Compound  Space group  System  Functional  Remark  Result
aqueous oxidation of the Si-Ge bond of SiH2(GeH3)-GeH3 (a cluster model of SiGe) by peracetic acid with HF  -  3 additional explicit water molecules, 1 M preassociated etchant, single-step oxidation  r2SCAN-D4/SMD//B3LYP-D4  this method missed its lab check  G(reactant complex) − G(separated reactants) at 25 °C 24.0 kJ/mol; Gibbs energy of the transition state relative to the separated reactants (Si-O forms, Ge-O forms, Si-Ge breaks, O-O breaks and 2 H transfers, 25 °C) 81.5 kJ/mol; Gibbs free energy of the product complex relative to the separated reactants at 25 °C -391.7 kJ/mol
H-terminated GaN(0001) apart from the reaction site  -  reaction CH3* + H* → CH4(g) (recombinative desorption) at two neighbouring top atoms (In-CH3 and Ga-H), 75% H coverage of the top-layer atoms, lateral cell area 1.05 nm²  transition-state theory on rev-vdW-DF2//r2SCAN+rVV10  r2SCAN+rVV10 missed its lab check on barriers  base-10 logarithm of the barrier-crossing rate constant in s⁻¹ at 700 °C 0.7; base-10 logarithm of the barrier-crossing rate constant in s⁻¹ at 900 °C 2.8; base-10 logarithm of the barrier-crossing rate constant in s⁻¹ at 1100 °C 4.3
4H-SiC (P63mc) with Sb on 6.25% of the Si sites (3.0×10²¹ cm⁻³)  -  periodic array of neutral dopants, site beside 4 C (quasi-cubic), at the undoped r2SCAN lattice, site symmetry 3m, no spin-orbit coupling  HSE06 on r2SCAN geometries  not checked against measurements; another form is close in energy, and other methods may prefer it  dopant scattering strength for electrons 0.00 eV from the band edge at scattering vector 1.18 Å⁻¹, as rms matrix element times cell volume 14 eV Å³
a-InGaZnO$_{4}$ (cooling rate 3 K/ps)  -  O atom (neighbours Ga at 1.84 Å (which has 4 O), In at 2.10 Å (6 O), In at 2.12 Å (5 O); 2.5 Å from the defect) at interstitial H (charge -1; as H on metal; nearest metals Zn at 1.8 Å, In at 2.0 Å, In at 2.4 Å, Ga at 2.7 Å and Ga at 2.7 Å)  HSE06 ΔSCF on r2SCAN geometries  not checked against measurements; a learned potential made the glass; usually not the lowest form at this charge; without the cell's charged background, about 0.2 eV higher per unit of positive charge  O 1s core-level shift (CLS) from the mean O binding energy in the pristine film -0.30 eV
gas-phase DEA reaction CrO$_{2}$F + e⁻ → CrOF + O⁻  -  -  CCSD(T)//ωB97X-D3(BJ)  not checked against measurements; some of this molecule's thresholds have a large triples correction; spin-contaminated  thermochemical reaction threshold ΔE(0 K) 3.39 eV
amorphous 1:3:6 indium-gallium-zinc oxide  -  O atom (bonded to 1 Ga and 2 Zn at 1.85 to 1.94 Å) (the lower in coupling of 2 such), melt-quench model no. 3, without defects  LAK on r2SCAN geometries  such values missed their lab check; a learned potential made the glass  ¹⁷O NMR quadrupolar coupling parameter C_Q 4.86 MHz
adsorbate-free Mo(110)  -  C atom (in C8H13Pt; bonded to H, 2 C and Pt, and to Mo of the surface) of the adsorbed product of the step Pt(MeCp)Me3 → Pt(MeCp)Me2* + Me*, areal coverage of 0.89 per square nanometer  RPBE ΔSCF on r2SCAN+rVV10 geometries  its lab check passed, but had no case like this; the product may have lower forms  C 1s core-level binding energy relative to E$_{F}$ (calibrated against one experimental peak) 284.38 eV
clean ruthenium (0001) surface  -  reaction Ru(EtCp)(NC4H4) → C11H12NRu* + H* (by C-H scission; Ru(EtCp)(NC4H4) = (ethylcyclopentadienyl)(pyrrolyl)ruthenium) at a full inhibitor layer of butanethiol (bound by BuSH → C4H9S* + ½ H2; 5.7 per nm²), less one molecule per cell,, A = 1.57 nm² per cell  optB88-vdW//r2SCAN+rVV10  not checked against measurements; an unconfirmed saddle  transition-state energy referenced to the reactants at infinite separation 0.62 eV; reaction barrier from the adsorbed state 1.49 eV; inhibitor-induced shift in transition-state energy (inhibited minus uninhibited surface, each at its best site) 3.55 eV
alpha-Al$_{2}$O$_{3}$  R$\bar{3}$c  Fe incorporated on the Al sublattice, neutral charge state, spin moment 5 μ$_{B}$, defect density 1×10²⁰ cm⁻³, orientationally averaged  HSE06 (partly with r2SCAN force constants) + T-matrix and Boltzmann transport  the same calculation in r2SCAN missed its lab check; leaves out scattering by the defect's spin or reorientation  phonon thermal conductivity at 300 K with the defect's mass mismatch but unchanged force constants 34.6 W/m·K; lattice thermal conductivity at 300 K with defect scattering from force-constant changes only 36.3 W/m·K
Cu_Ta in a-TaN  -  sample mean, one value per site  PBEsol on r2SCAN geometries  not checked against measurements; a learned potential made the glass  E$_{f}$ of the substitutional defect relative to bulk Cu and bulk Ta 2.48 eV
amorphous SiO$_{2}$ with an areal OH density of 4.1 groups/nm²  -  reaction O-SiH(NMe2)2* + H2O → O-SiH(NMe2)(OH)* + HNMe2 (co-reactant's ligand exchange; following O-H* + SiH(NMe2)3 → O-SiH(NMe2)2* + HNMe2; the grafted Si is bonded to one O of the surface), A = 1.45 nm² per surface cell  r2SCAN+rVV10  this method missed its lab check on barriers; a higher saddle may lie on the way; one patch of a glass that a learned potential made  energy barrier measured from the adsorbed state 0.43 eV; apparent barrier referenced to separated reactants -0.12 eV; overall kinetic barrier for reaction and desorption (largest cumulative climb between any state and a later one) 0.43 eV
gaseous c-C6H12  -  name: cyclohexane  binary-encounter-Bethe (BEB) theory on Hartree-Fock orbitals with an ωB97M-V threshold  not checked against measurements  ionization rate constant K$_{iz}$ for Maxwellian electrons at T$_{e}$ = 2 eV 2.5e-16 m³/s; ionization rate constant K$_{iz}$ for Maxwellian electrons at T$_{e}$ = 3 eV 2.4e-15 m³/s; ionization rate constant K$_{iz}$ for Maxwellian electrons at T$_{e}$ = 5 eV 1.8e-14 m³/s; ionization rate constant K$_{iz}$ for Maxwellian electrons at T$_{e}$ = 10 eV 1e-13 m³/s
otherwise clean Ge(001)-2x1, the first atom's dimer partner being one Sb atom  -  reaction H* + H* → H2(g) (recombinative desorption) at neighbouring atoms of two dimers in one row (Ge-H and Ge-H), A = 2.56 nm² per surface cell  rev-vdW-DF2//r2SCAN+rVV10  not checked against measurements  ΔE$_{rxn}$ (separated products) 0.88 eV; energy change of reaction up to the adsorbed products 0.82 eV; desorption energy E$_{des}$ (gaseous product) 0.06 eV
the gas-phase ion-pair formation e⁻ + TaF5(NMe3) → TaF5⁻ + NMe3⁺ + e⁻  -  -  r2SCAN-D4//ωB97X-D3(BJ)  not checked against measurements  thermochemical reaction threshold ΔE(0 K) 7.81 eV
amorphous-phase Ta$_{2}$O$_{5}$  -  reaction Ta-O + NH3 → Ta-NH2 + H-O of one molecule with one Ta-O bond, one bond chosen as representative, 2.07 Å long, coordination 6 O at the attacked Ta and 3 Ta at the leaving O, angles to the bond at that O 106° and 106°  PBE0-D3(BJ) on r2SCAN+rVV10 geometries  not checked against measurements; a learned potential made the glass; other bonds change too; the search is unsure in glasses with a metal  ΔE(free molecule + empty glass → pre-reaction complex) 0.46 eV
amorphous 5:1:6 indium-gallium-zinc oxide  -  O atom (neighbours Zn at 1.95 Å (which has 4 O), Zn at 1.98 Å (5 O), Zn at 2.03 Å (4 O), In at 2.17 Å (5 O); 2.93 Å from the defect) at an O vacancy (charge +1; the missing O was bonded to 1 In, 1 Ga and 2 Zn; nearest metals Ga at 1.6 Å, In at 2.1 Å, Zn at 2.2 Å, Zn at 2.9 Å and Zn at 2.9 Å)  HSE06 on r2SCAN geometries  not checked against measurements; a learned potential made the glass; it may ionize in a larger cell; this form is never the stable one in HSE06  A$_{iso}$(¹⁷O) -55.3 MHz; principal value of A(¹⁷O) with the smallest magnitude -41.3 MHz; principal ¹⁷O hyperfine coupling constant of intermediate magnitude -41.6 MHz; ¹⁷O hyperfine tensor eigenvalue of greatest magnitude -83.0 MHz
4H-SiC (P63mc) doped with nitrogen to 3.0×10²¹ cm⁻³ (6.25% of the carbon sites)  -  periodic supercell, dopant charge state q = 0, k site next to 4 Si, undoped r2SCAN cell parameters, site point group 3m, SOC not included  TASK on r2SCAN geometries  the same calculation in HSE06 missed its lab check; another form is close in energy, and other methods may prefer it  rigid-band conductivity effective mass of the pure host at the same free-electron density 0.490 m_0; ħω_p (unscreened, undoped host in the RBA, equal electron density) 2.92 eV
the reaction CH3CH2O* → CH3CHO* + H* on Ir(111)  -  -  harmonic transition-state theory on rev-vdW-DF2  this method missed its lab check on barriers  log10 k$_{fwd}$ (s⁻¹) at 200 °C 12.5; log10 k$_{fwd}$ (s⁻¹) at 300 °C 12.6; log10 k$_{fwd}$ (s⁻¹) at 400 °C 12.6; log10 k$_{b}$ (s⁻¹ per site, unit coverages) at 300 °C 8.9
PBr⁺ formation from gas-phase POBr (e⁻ + POBr → PBr⁺ + O + 2e⁻)  -  -  ωB97M-V//ωB97X-D3(BJ)  not checked against measurements  thermochemical reaction threshold ΔE(0 K) 15.40 eV
Y-doped wurtzite GaN with Y on 16.7% of cation sites  -  (0001)-oriented film at -3% biaxial strain, single Ga$_{40}$Y$_{8}$N$_{48}$ special quasirandom structure  r²SCAN  not checked against measurements  a-axis lattice parameter 3.193 Å; c-axis lattice parameter 5.382 Å
Cl⁻ substitution at [SnCl$_{2}$(OH)$_{4}$]²⁻ in water (consuming H⁺ and giving [SnCl$_{3}$(OH)$_{3}$]²⁻ + H$_{2}$O)  -  -  r2SCAN-D4/SMD//B3LYP-D4 with no outer waters and a literature proton hydration energy  not checked against measurements, and ωB97M-V/SMD's mean absolute error on binding constants is 8.1 log units  log K value for the reaction at 25 °C 12.0
SiC  P63mc  4H polytype, in compression along [0001], other stresses relaxed  GGA-PBEsol  the structure may change to another form before the highest stress; past the first instability in r2SCAN  true compressive stress at 23% compression 85.6 GPa; true compressive stress at 23.5% compression 85.7 GPa; true compressive stress at 24% compression 85.4 GPa; true compressive stress at 26% compression 87.2 GPa; true compressive stress at 28% compression 89.1 GPa; true compressive stress at 30% compression 91.4 GPa
NH$_{2}$/NH-terminated amorphous Si$_{3}$N$_{4}$ (4.3 NH$_{2}$/nm², 4.3 NH/nm²)  -  reaction N-H* + Ru(EtCp)2 → N-Ru(EtCp)* + EtCpH (Ru(EtCp)2 = bis(ethylcyclopentadienyl)ruthenium), 1.16 nm² surface unit cell, gas-phase pressure of 10 Pa  transition-state theory on ωB97M-V//r2SCAN+rVV10  r2SCAN+rVV10 missed its lab check on sticking probabilities; a higher saddle may lie on the way; a lower path may exist; its edge-sharing tetrahedra may be unusually reactive; one patch of a glass that a learned potential made; the slab has a lower form  log10 of the back-reaction rate constant in s⁻¹ at 250 °C 8.1; log10 of the reaction probability per impingement at T = 250 °C -24.2
loss of one Br atom from adsorbed SiBrI$_{2}$ to the surface, forming SiI$_{2}$* and Br*, on Si-terminated Mo$_{3}$Si(110)  -  -  harmonic transition-state theory on rev-vdW-DF2  this method missed its lab check on barriers  log10 k$_{fwd}$ (s⁻¹) at 200 °C 8.3; log10 k$_{fwd}$ (s⁻¹) at 300 °C 9.1; log10 k$_{fwd}$ (s⁻¹) at 400 °C 9.6; log10 k$_{b}$ (s⁻¹ per site, unit coverages) at 300 °C 9.0
a free-standing (111) film of 2 cation layers cut from polar orthorhombic (Pca21) ZrO2  -  polar axis c, with 4 H2O taken up on each face and 1 × (H⁺ taken off on the positive face and H⁺ added on the negative face) per 46 Å² cell  r2SCAN+rVV10  not checked against measurements; some molecules are loosely bound and turn easily; sensitive to the arrangement of H; the k-mesh can miss a band edge  ionization potential of the positively poled surface 6.22 eV; ionisation potential at the negatively polarised face 5.57 eV; electron affinity of the positive polar surface 1.64 eV; EA (negative polar face) 0.99 eV; calculated band-gap energy (counting any surface states) 4.58 eV
hydroxylated ($\bar{1}$11) face of monoclinic-phase HfO$_{2}$ with singly coordinated OH at 2.3 nm⁻² and bridging OH at 2.3 nm⁻²  -  band of the bend of OH bonded to two Hf (the lower in wavenumber of 2 such; one mode per cell) at the reacting site before the step OH* + aniline → NHPh* + H2O, in-plane cell area of 1.3 nm²  GGA-PBEsol  such values missed their lab check in r2SCAN+rVV10  ν̃_harm 1022 1/cm
gallium zinc oxide (amorphous, 1 Ga per 1 Zn)  -  O atom (bonded to 1 Ga and 2 Zn; 3.01 Å from the defect) at interstitial H (charge -1; as a hydroxyl; nearest metals Ga at 2.3 Å, Zn at 2.5 Å, Zn at 2.8 Å, Zn at 2.9 Å and Zn at 3.0 Å)  HSE06 on r2SCAN geometries  such values missed their lab check; a learned potential made the glass; metals trap two of the electrons, and in HSE06 such forms are almost never as stable as charge +1; includes a lasting rearrangement of the glass  ¹⁷O NMR quadrupolar coupling parameter C_Q 5.15 MHz
intermediate 2 of the B(OH)$_{2}$-NHSiH$_{3}$ + HF$_{2}$⁻ reaction in water (B–N scission, cluster model of SiBN)  -  3 further explicit waters, etchant at 1 mol/L, associative path; at this point: adduct  ωB97M-V/SMD//B3LYP-D4  -  Wiberg bond index (WBI) for the B-N bond to the departing group 0.60; net atomic charge of the boron centre from intrinsic atomic orbitals 0.93 e; leaving-nitrogen IAO charge -0.86 e; Wiberg bond index of the newly formed B–F bond 0.70
Si–Ge bond cleavage in SiH$_{2}$(GeH$_{3}$)-GeH$_{3}$ (SiGe cluster model) by HF$_{2}$⁻ and NH$_{4}$⁺ in aqueous solution  -  associative route in 1 M pre-associated etchant with 3 extra explicit solvent waters  ωB97M-V/SMD//B3LYP-D4  this method missed its lab check; in ωB97M-V/SMD it lies below a neighboring minimum, so is no barrier from that side  ΔG‡ of TS4 (H transfer) measured from the separated reactants at 25 °C 73.6 kJ/mol
protolytic elimination of H$_{2}$ from SiH(CH$_{3}$)$_{3}$ + HCOOH to form Si(CH$_{3}$)$_{3}$(OCHO) in the gas phase  -  -  CCSD(T)//ωB97X-D3(BJ)  the same calculation in ωB97M-V missed its lab check on activation energies  activation enthalpy ΔH‡ at 298 K for the singlet pathway from isolated reactants 120.2 kJ/mol
TiSi$_{2}$  Fddd  free-standing (001) nanofilm (thickness 0.64 nm), a < b < c setting, 3 atomic layers thick, ordered H adlayer on the top surface at 5.1 atoms/nm², T = 300 K, transport along [1$\bar{1}$0]  RPBE on rescaled r2SCAN geometries  not checked against measurements  ballistic conductance per unit width at E − E$_{F}$ = -0.2 eV 3.77 G₀/nm; ballistic conductance per unit width at E − E$_{F}$ = -0.1 eV 3.21 G₀/nm; ballistic conductance per unit width at E − E$_{F}$ = +0.1 eV 3.70 G₀/nm; ballistic conductance per unit width at E − E$_{F}$ = +0.2 eV 4.65 G₀/nm
MgCl$_{2}$(10$\bar{1}$4)  -  reaction Mg* + Cl* + HBr(g) → MgBr* + HCl(g) at a top Mg atom (originally bonded to 5 Cl), surface area of 1.56 nm² per cell  HSE06-D3(BJ)//r2SCAN+rVV10  not checked against measurements  energy change on ligand uptake -0.08 eV